crystal & functional & remark & energy barrier for the surface reaction from the adsorbed initial state [eV] \\
\hline
bond scission of adsorbed CH$_3$C(O)$_2$CHC(CH$_2$)O that gives CH$_3$C(O)$_2$CHC(CH)O* and H* on molybdenum (110) & optB88-vdW//rev-vdW-DF2 & the same calculation in rev-vdW-DF2 missed its lab check & 0.79 \\
CH3CH2C(O)CHCHCHC(ads) → CH3CH2C(O)CHCCHC(ads) + H(ads) on the Ru(0001) surface & RPBE//rev-vdW-DF2 & - & 0.30 \\